Computed values

Crystal & Space group & System & Method & Remark & Formation energy per step-edge period [meV] & Step energy per unit length [meV/Å] \\
\hline
Co & P6$_{3}$/mmc, #194 & step along the [-12-10] direction, of the type produced by an offcut toward (0001), on the (10-11)-oriented surface, vicinal surface: (20-23), unreconstructed, step height: one layer, terrace width: 10.0 Å, terrace termination: short d$_{12}$, edge termination: 2nd lowest PBEsol energy, min. CN: 7 (Co) & RPBE on rescaled PBEsol geometries & the same calculation in r2SCAN+rVV10 missed its lab check; depends on the convention for the terraces' area, here their perpendicular projection & 213 & 84.7 \\